When a statistically disordered mixed crystal of Sc0.75Ti0.25Pd2In (Fm-3m, cubic) is calculated with r²SCAN, the enthalpy of formation is -0.82 eV/atom.
When Ba2LaCo2TaO8 (P4/mmm) is calculated with r²SCAN, the enthalpy of formation is -2.73 eV/atom.
When a statistically disordered mixed crystal of GdTi0.25Mn0.75O3 (Pnma, orthorhombic) is calculated with r2SCAN+U, the enthalpy of formation is -3.17 eV/atom.
When cubic NiCo2S4 (Fd-3m, cubic) is calculated with r²SCAN, the enthalpy of formation is -0.54 eV/atom.
We ran r2SCAN+rVV10 on monoclinic Ba4PtN (C2/m, monoclinic) and found that its enthalpy of formation is -0.60 eV/atom.
When orthorhombic Ba2AsSe3Br (Pnma, orthorhombic) is calculated with r2SCAN+rVV10, the enthalpy of formation is -1.69 eV/atom.
We ran r²SCAN on TaO2 (P21/c) and found that its enthalpy of formation is -2.85 eV/atom.
We ran r²SCAN on rhombohedral AgTaO3 (R-3c, rhombohedral) and found that its enthalpy of formation is -2.23 eV/atom.
When hexagonal Na2OsO4 (P-62m, hexagonal) is calculated with r²SCAN, the enthalpy of formation is -1.52 eV/atom.
When cubic Ni2GeO4 (Fd-3m, cubic) is calculated with r2SCAN+U, the enthalpy of formation is -1.59 eV/atom.
We ran r2SCAN+rVV10 on monoclinic Ba4AsO (Cm, monoclinic) and found that its enthalpy of formation is -1.44 eV/atom.
We ran r²SCAN on Sc4SbS3 (P63/mmc) and found that its enthalpy of formation is -1.84 eV/atom.